rhombohedral Sr6YAl(BO3)6 (space group R-3); HSE06; calculated band gap: 6.82 eV